compound; space group; system; functional; remark; result; expt.
KLaHfSnO6; P4/mmm; 2 + 2 superlattice; MACE-MPA-0+D3(BJ) (machine-learned potential); -; K0 165 GPa; -
Ag₂AlGaTe₄; P3m1; (1+1) SL; PET-MAD-S 1.6 (machine-learned potential); -; K0 43 GPa; -
Al₂In₂N₆ScY; P3m1; (2+2) SL; SevenNet-0 (machine-learned potential); -; V/N 11.6 Å³ per atom; -
HfCrCN; P3m1; -; GGA-PBE; not the ground state; magnetization M 0.49 μB/atom; -
CeHfO₄; P4/mmm; (1+1) SL; GGA-PBEsol; -; "mass density 8.899 g/cm³; ⟨dNN⟩ 2.234 Å; lattice parameter along the a axis 3.688 Å; cell length c 5.248 Å; average bond length from Ce to its 8 closest atoms 2.309 Å; average bond length from Hf to its 8 closest atoms 2.219 Å"; -
Hg₂SSe₂TeZn₂; P3m1; (1+1) SL; Stillinger-Weber (force field); -; "elastic stiffness coefficient c44 22.24 GPa; Voigt-Reuss-Hill Poisson ratio ν_VRH 0.339; aggregate compressional wave velocity VP 3.819 km/s; aggregate shear-wave velocity VS 1.885 km/s; Debye characteristic temperature from elastic data 213.3 K"; -
HfSeTe; -; 2D slab; GGA-PBE; doubtful: it includes the strain energy of another functional's geometry; formation energy -1.08 eV per atom; -
In₂SSe; -; 2D slab; HSE06@PBE; -; calculated energy band gap 2.45 eV; -
SSeSn₂Te₂; P3m1; -; PBE+D3(BJ); -; electronic density of states near the Fermi level (within about 0.4 eV) 0.422 states/eV per atom; -
AlCo₂Cu₂In; P3m1; (1+1) SL; SevenNet-0 (machine-learned potential); -; V/N 13.9 Å³ per atom; -
LaScNb2O8; I-4; -; rSCAN; -; calculated energy band gap 3.96 eV; -
NbS2; -; sheet, two layers, turned 180°, S over a hollow; DFT-LDA; -; electron work function 6.40 eV; -
cubic BaZrO3; Pm-3m; -; GGA-PBE; doubtful; directional harmonic mean hole mass ⟨1/mh*⟩⁻¹ 0.982 m0; -
NiPd; P-3m1; (2+2) SL; MEAM (force field); -; "VRH shear modulus G 65.10 GPa; Young's modulus (Voigt–Reuss–Hill average) 174.9 GPa; Voigt-Reuss-Hill Poisson ratio ν_VRH 0.344; aggregate compressional wave velocity VP 5.114 km/s; aggregate shear-wave velocity VS 2.496 km/s; Debye characteristic temperature from elastic data 353.9 K"; -
C₆GeSi; P-4m2; (2+2) SL; GGA-PBE; -; formation energy 0.62 eV per atom; -
GeO₄Si; F-43m; -; DFT-LDA; -; formation energy -2.21 eV per atom; -
SrTiO3; P4mm; -; revPBE; -; calculated energy band gap 1.82 eV; SrTiO3 (perovskite): band gap = 3.2 eV (indirect, approximate)
Y6AlGaC2; Fm-3m; 1 + 1 superlattice; GGA-PBEsol; -; formation energy -0.49 eV per atom; -
dibismuth tritelluride (Bi₂Te₃); -; 2D slab, bilayer, 180° twist, Te on top of Te; PBE+D3(BJ); -; E_vac − E_VBM 5.11 eV; -
MnFe2Co; P-6m2; -; revPBE; doubtful; magnetization M 0.69 μB/atom; -
GaInSSe; -; 2D slab, 180°-twisted bilayer, S-on-Se stacking; vdW-DF2; doubtful; E_vac − E_CBM 4.36 eV; -
Ni₂Pd₂SSeTe₂; P3m1; (2+2) SL; GGA-PBE; -; V/N 18.3 Å³ per atom; -
Al₂GaInN₄; P3m1; (1+1) SL; PET-OMAD-S+D3(BJ) (machine-learned potential); -; V/N 11.7 Å³ per atom; -
L21 Co₂FeSi; -; -; r2SCAN meta-GGA; -; calculated energy band gap 0.00 eV; -